Simulation summary

| Formula | Space group | Case | Method | Remark | Result |
|---|---|---|---|---|---|
| wurtzite AlN | P63mc | Be on Al's site next to Si on Al's site, charge 0, atom: Be with 4 N at 1.79 to 2.01 Å, part of the defect | r²SCAN ΔSCF | such values missed their lab check, which had only other elements; functionals differ on Be's initial-state shifts | initial-state contribution to the Be 1s core-level shift relative to substitutional Be on the Al site in charge state -1 0.59 eV; final-state contribution to the Be 1s core-level shift relative to Be on the Al site in charge state -1 0.09 eV |
| HfO2 | Pca2_1 | C_O defect, at the O site with 4 Hf neighbors (average distance 2.18 Å), spin moment 0 μB in the +6 charge state and 1 μB in the +5 charge state, with the +5 charge state in a metastable structure | HSE06 hybrid DFT | it has rearranged away from the named sites; one charge is never the lowest (negative U); an unsure charge correction; a lower structure may be missing | charge-state transition level (6+/5+) referenced to the VBM 4.20 eV; charge-state transition level (6+/5+) under the CBM 1.89 eV |
| P incorporated interstitially just under the mixed Si–Ti termination of Ti5Si3(0001) | - | 2.1 × 10¹⁴ P atoms/cm², most stable position down to a depth of 2.15 Å | rev-vdW-DF2 | - | lowest of the three vibrational frequencies of P (host atoms fixed) 356 1/cm; second lowest of the three P normal-mode frequencies in a rigid host 395 1/cm; ν_max(P) (highest of 3 modes, fixed host) 396 1/cm |
| Ag | Fm-3m | unsupported nanowire of diameter 2.29 nm with its axis along [110], made, 69 atoms per period | PBEsol on rescaled r²SCAN geometries | not checked against measurements | energy ΔE above the bulk crystalline phase (T = 0 K) 0.204 eV atom⁻¹; effective surface energy γ_eff at 0 K (excess energy per nominal area) 1.11 J/m2 |
| Si vacancy near the interface of HfO2/SiO2 on Si0.75Ge0.25(001) strained in-plane to Si | - | at 4.5 Å into Si0.75Ge0.25 off interface 4, the Si0.75Ge0.25 (001) lower face bordering SiO2, with bonds to 1 Ge and 3 Si | HSE06 hybrid DFT | one site in one model; this method missed its lab check | one third of the trace of the 29Si hyperfine tensor A, atom with the most spin, charge state -1 -425.8 MHz |
| amorphous indium zinc oxide with an atomic In:Zn ratio of 5:1 | - | O atom (neighbours In at 2.09 Å (which has 5 O), In at 2.11 Å (6 O), In at 2.17 Å (6 O), In at 2.40 Å (7 O); 3.95 Å from the defect) at interstitial H (charge -1; as H on metal; nearest metals In at 1.8 Å, In at 1.9 Å, Zn at 2.2 Å, Zn at 3.5 Å and In at 3.5 Å) | r2SCAN meta-GGA | such values missed their lab check; a learned potential made the glass; usually not the lowest form at this charge | NQCC C_Q for ¹⁷O 3.44 MHz; asymmetry parameter η of the electric field gradient tensor 0.46 |
| hexagonal GaN | - | Cd_Ga-Mn_Ga, charge +1, spin 1, about Cs symmetry, nucleus: N with 1 Mn at 1.74 Å, 2 Ga at 2.01 Å and 1 Cd at 2.28 Å, 1.74 Å from the atom with the most spin | HSE06 hybrid DFT | - | principal component of A(¹⁴N) with the smallest absolute value -1.37 MHz; ¹⁴N principal hyperfine coupling constant (middle by magnitude) -2.07 MHz; largest-magnitude principal component of the nitrogen-14 hyperfine interaction -8.34 MHz; core-polarization contribution to the ¹⁴N isotropic hyperfine coupling constant 1.99 MHz |
| Si0.5Ge0.5(100)-(2×1), with one Cl on each dimer atom | - | N atom (in C8H24HfN4; bonded to 2 C and Hf, and to Si of the surface) of reacted Hf(NMe2)4 (turned into C8H24ClHfN4 (with Cl from the slab, on Si)), coverage 0.82 per nm² | r²SCAN ΔSCF on r²SCAN+rVV10 geometries | its lab check passed, but had no case like this; one random arrangement of the alloy; other products may be lower | N 1s binding energy (referenced to the vacuum level of the adsorbate-free surface, calibrated to one measured line) 404.45 eV |
| amorphous SiO2 with a free OH coverage of 1.4 per nm² | - | ligand transfer O* + BF3 → O-BF2* + F*, which hands F to a top Si atom (originally bonded to 4 O), A = 1.45 nm² per surface cell | transition-state theory on ωB97M-V//r²SCAN+rVV10 | not checked against measurements; one patch of a glass that a learned potential made; the site is in a strained three-membered ring; the surface is metastable, as it has a lower form | base-10 logarithm of the forward rate per unoccupied site in s⁻¹, from the gas at 1 Torr, 150 °C 2.7; base-10 logarithm of the forward rate per unoccupied site in s⁻¹, from the gas at 1 Torr, 250 °C 2.4; base-10 logarithm of the forward rate per unoccupied site in s⁻¹, from the gas at 1 Torr, 350 °C 2.2; log10 of the rate coefficient in s⁻¹ for crossing the activation barrier from the adsorbed state, 150 °C 8.2; log10 of the rate coefficient in s⁻¹ for crossing the activation barrier from the adsorbed state, 250 °C 8.9; log10 of the rate coefficient in s⁻¹ for crossing the activation barrier from the adsorbed state, 350 °C 9.4 |
| amorphous In-Ga-Zn oxide (In:Ga:Zn = 1:4:1) | - | In atom (bonded to 6 O; 3.41 Å from the defect) at an O vacancy holding two H (charge +2; as one H on metal and a hydroxyl; the missing O was bonded to 2 Ga and 1 Zn; nearest metals Ga at 1.9 Å, Ga at 2.2 Å, Zn at 2.6 Å, Ga at 3.0 Å and Ga at 3.6 Å) | r2SCAN meta-GGA | such values missed their lab check, which had only other elements; a learned potential made the glass | ¹¹⁵In NQCC (C_Q) 202 MHz; asymmetry parameter η of the electric field gradient tensor 0.65 |
| amorphous ZnSnO3 | - | over 5 cells of 105 atoms | r²SCAN+rVV10 | a learned potential made the glass | density 6.34 g/cm³ |
| the aqueous cleavage of the Si-O bond of Si(NH2)(OH)2-OSiH3 (a cluster model of silicon oxynitride) by two HF | - | 3 further explicit waters, etchant at 1 mol/L, its parts already together, associative path | LC-ωPBE-D3(BJ)/SMD//B3LYP-D4 | this method missed its lab check; probably overstates the barrier, as another protonated group would leave first | effective activation Gibbs energy at 25 °C (maximum rise above the lowest preceding minimum, reactants included) 42.7 kJ/mol; base-10 logarithm of the per-bond Eyring rate in s⁻¹ at 25 °C and a pre-associated etchant concentration of 1 mol L⁻¹ 5.3 |
| Co(iPr-dad)2 adsorbed on Co/Si-terminated CoSi(100) precovered with 5.1 Cl per nm² | - | 1.56 nm² cell, iPr-dad: 1,4-diisopropyl-1,4-diazabutadiene | r²SCAN+rVV10//rev-vdW-DF2 | the same calculation in rev-vdW-DF2 missed its lab check on clean surfaces; the energy of spin polarization is rev-vdW-DF2's; the slab's lower magnetic state isn't used | energy of adsorption (negative = exothermic) -1.70 eV |
| 4H-SiC | - | Ga_Si-V_Si, hexagonal–hexagonal Si site pair, spin magnetic moment per defect of 2 μB at charge -1 and 3 μB at charge -2 | DD-r²SCAN | the same atoms are lower as another defect; the spin is unsure; may be a broken-symmetry spin state; the pair isn't bound at some charges; such values missed their lab check | emission FWHM at 0 K for electron capture in charge state -1 0.32 eV; emission bandwidth at 0 K for hole capture by a center of charge -2 0.32 eV |
| bare W(110) | - | N atom (in C6H14N; bonded to 2 C, and to 2 W of the surface) of the adsorbed product of the step SiH3(NiPr2) → SiH3* + NiPr2*, coverage 0.88 per nm² | RPBE ΔSCF on r²SCAN+rVV10 geometries | its lab check passed, but had no case like this; the product may have lower forms | N 1s binding energy (referenced to the Fermi level, calibrated to one measured line) 398.38 eV |
| B4C | Cm | P_i defect | r²SCAN with HSE06 band edges | a lower state may be missing; a charge may not be stable; a further charge may be stable | lower end of the stable charge-state range -3 e |
| NbSi2 | P6222 | O trapped at a vacancy of Nb, O next to 3 Si | r2SCAN meta-GGA | not checked against measurements | interstitial O–vacancy binding energy without zero-point correction (positive = attractive) 1.59 eV; E_bind(O_i–vacancy) incl. ZPE (attraction positive) 1.59 eV |
| monoclinic (P21/c) Hf0.25Zr0.75O2 with Mg on 3.12% of the cation sites and compensating vacancies on 1.56% of the O sites | - | stress-free, one quasi-random Zr24Hf7MgO63 cell | r²SCAN+rVV10 | not checked against measurements | energy difference from the polar Pca2_1 phase, E − E(Pca2_1) -36.8 meV per formula unit |
| TiRu | Pm-3m | Cd diffusion via vacancies, substitutional on the Ti site, paired with V_Ti | r2SCAN meta-GGA | not checked against measurements; an upper bound; activation energies built on it missed their lab check | migration barrier in all three dimensions 2.54 eV; highest transition-state energy among the impurity hops, referenced to the ground-state impurity–vacancy complex 2.25 eV |
| Mo(110) with one threefold-site O atom per two top-layer Mo atoms (2×1 periodicity) | - | Cl atom (bonded to 3 Mo of the surface) of reacted ClF3 (split into Cl (on Mo) and 3 × F (on Mo)), adsorbed at a surface density of 0.89 × 10¹⁴ per cm² | r²SCAN ΔSCF on r²SCAN+rVV10 geometries | not checked against measurements; other products may be lower | Cl 2p3/2 BE shift from Cl with 3 bonded F neighbors in ClF3 vapor (WF of the adsorbate-free surface added) -9.00 eV; chlorine 2p3/2 chemical shift (initial-state part, relative to chlorine bonded to 3 F in ClF3 vapour, after adding the work function of the surface without adsorbates) -5.17 eV; final-state (FS) term of the Cl 2p3/2 CLS (ref. Cl bound to 3 F in ClF3 gas, adsorbate-free surface WF added) -3.83 eV |
| bare hexagonal La2O3(0001) | - | reaction LaCl3* + NH3(g) → LaCl3(NH3)* at a top La atom (originally bonded to 6 O), 1.20 nm² cell | rev-vdW-DF2//r²SCAN+rVV10 | not checked against measurements; a state may be metastable; the last uptake includes an O atom's return to its site | reaction energy of the ligand uptake step -0.51 eV |
| inward diffusion of N at the Mo/Si-terminated tetragonal MoSi2(110) surface | - | the most weakly bound atom of an adsorbed layer of 9.3 N atoms/nm² (5 per cell), with the others left on the surface, from its most stable site on the surface to that up to 2.15 Å deep | rev-vdW-DF2 | not checked against measurements; the layer reconstructs the surface, and other reconstructions may be lower; metastable, as a structure with another adatom moved lies lower; a whole plane shifted sideways, so it may depend on the slab's size | overall activation barrier E_a (not ZPE-corrected) 0.98 eV; ΔZPE‡ -0.04 eV; pre-exponential factor at 300 °C 8e+12 s⁻¹ |
| RhAl | Pm-3m | Li migration by the vacancy mechanism, on Al's site, paired with a vacancy of Al | optB86b-vdW on r²SCAN geometries | the same calculation in r2SCAN missed its lab check; may not be converged with the cell's size | Q at fixed vacancy concentration 2.26 eV |
| β-Si3N4 | - | Pb_Si defect, charge -1, spin 1/2, about Cs symmetry, nucleus: Si with 4 N at 1.66 to 1.77 Å, 3.08 Å from the atom with the most spin, mean of 2 alike | DD-PBE0 on HSE06 geometries | this charge is never the stable one; the isotropic part lacks core polarization | A_iso(²⁹Si) 5.38 MHz; anisotropic ²⁹Si hyperfine constant b (A∥ = a + 2b) -1.22 MHz |